Calculated properties

Within DFT (PBEsol), the (114) surface of Ti4Ga2AlGe5 [I-4m2] is found to have a surface energy of 1.61 J/m2.
Within r2SCAN meta-GGA, the (01-12) surface of Co3Ru4 [R-3m] is found to have a surface energy of 2.62 J/m2.
Within r2SCAN+rVV10, a (10-11) slab of Cd1 F6 Zr1 [R-3, rhombohedral] is found to have a surface energy of 0.56 J/m2.
Within RPBE, a (107) slab of Ce1 In6 Pt2 Sn1 [I4/mmm, tetragonal] is found to have a surface energy of 0.66 J/m2.